DFT results

* MoVS₄, 2D form, uniaxially strained in-plane by -1%, normal to a shortest lattice vector: WC density of states within about 0.2 eV of the Fermi level 0.536 states/eV per atom
* Cs₄Si₃Te₃ (#42): AM05 density of states within about 0.2 eV of the Fermi level 0.306 states/eV per atom
* CaTiCd4Sb4 (P2/m), +1.2% uniaxial strain along [010]: DFT-PBE density of states within about 0.2 eV of the Fermi level 0.390 states/eV per atom, spin polarisation near the Fermi level 73.30 %, largest spin moment on one atom 1.810 μB
* TaHf₂C₃ (#71): DFT-PBE density of states within about 0.2 eV of the Fermi level 0.231 states/eV per atom
* CsCl-type TiRu, biaxially strained by -0.8% in the (110) plane: DFT-r2SCAN density of states within about 0.2 eV of the Fermi level 0.239 states/eV per atom, mean Fermi velocity 6.791 10⁵ m/s, energy relative to the unstrained cell 2.323 meV/atom, mean in-plane stress, positive in tension -3.350 GPa
* W2CSi (R-3m): DFT-PBEsol density of states within about 0.2 eV of the Fermi level 0.623 states/eV per atom, mean Fermi velocity 5.142 10⁵ m/s
* Sr₂HfMnO₆ (#123): PW91 (remark: not the ground state; doubtful) density of states within about 0.2 eV of the Fermi level 0.103 states/eV per atom, spin polarisation near the Fermi level 90.86 %
* Zr₄TiN₅ (#166), +1% biaxial (0001) strain at constant perpendicular cell length: DFT-PBEsol density of states within about 0.2 eV of the Fermi level 0.355 states/eV per atom, energy relative to the unstrained cell 4.128 meV/atom, mean in-plane stress, positive in tension 5.992 GPa
* MnAu (#221), using the MnZn cell parameters: DFT (LDA) density of states within about 0.2 eV of the Fermi level 0.991 states/eV per atom, mean Fermi velocity 3.668 10⁵ m/s, spin polarisation near the Fermi level -59.41 %, elastic constant C11 407.1 GPa, elastic constant C12 417.5 GPa, elastic constant C44 205.8 GPa
* TiSSe, sheet: BLYP density of states within about 0.2 eV of the Fermi level 0.250 states/eV per atom
* MgZnSeTe (#160): DFT (LDA) density of states within about 0.2 eV of the Fermi level 0.195 states/eV per atom, mean Fermi velocity 4.653 10⁵ m/s
* WCrB8 (C2/m): DFT-r2SCAN density of states within about 0.2 eV of the Fermi level 0.107 states/eV per atom
* Hf₂NbCr₂N₅ (#160), biaxially strained by -3% in the (0001) plane: DFT-PBE density of states within about 0.2 eV of the Fermi level 0.386 states/eV per atom, spin polarisation near the Fermi level 15.68 %, largest spin moment on one atom 2.159 μB
* Cd₃BiPAs₂ (#187): DFT-PBE density of states within about 0.2 eV of the Fermi level 0.216 states/eV per atom
* Ni₃Cu₃Al₂ (#166): DFT-r2SCAN density of states within about 0.2 eV of the Fermi level 0.463 states/eV per atom
* HfAuGa (#187): DFT-r2SCAN density of states within about 0.2 eV of the Fermi level 0.455 states/eV per atom
* Sr₂HfNbO₆ (#123): DFT-PBEsol density of states within about 0.2 eV of the Fermi level 0.225 states/eV per atom, shear modulus (Hill average) 93.41 GPa, Young's modulus (Hill average) 239.3 GPa, elastic constant C11 384.2 GPa, elastic constant C12 80.69 GPa, elastic constant C13 86.07 GPa
* NiAs-type IrSn, under uniaxial strain of +4.5% in the [1-100] direction: DFT-PBEsol density of states within about 0.2 eV of the Fermi level 0.451 states/eV per atom, mean Fermi velocity 6.788 10⁵ m/s
* Co₂Ni₂Cu (#166): DFT-PBE density of states within about 0.2 eV of the Fermi level 1.095 states/eV per atom, spin polarisation near the Fermi level -70.65 %, largest spin moment on one atom 1.594 μB
* SnReS3Te (P3m1): DFT-PBE density of states within about 0.2 eV of the Fermi level 0.507 states/eV per atom
* InNbS₄ (#166): MS2 density of states within about 0.2 eV of the Fermi level 0.464 states/eV per atom
* IrNiCu (Fmm2): WC density of states within about 0.2 eV of the Fermi level 1.329 states/eV per atom, mean Fermi velocity 2.759 10⁵ m/s, spin polarisation near the Fermi level -21.75 %, largest spin moment on one atom 0.520 μB
* In₂CTe (#166): DFT-PBE density of states within about 0.2 eV of the Fermi level 0.345 states/eV per atom, mean Fermi velocity 7.873 10⁵ m/s
* Au₃In₂ (#164), biaxially strained by +2% in the (0001) plane: DFT-r2SCAN density of states within about 0.2 eV of the Fermi level 0.263 states/eV per atom, energy relative to the unstrained cell 7.773 meV/atom, mean in-plane stress, positive in tension 2.894 GPa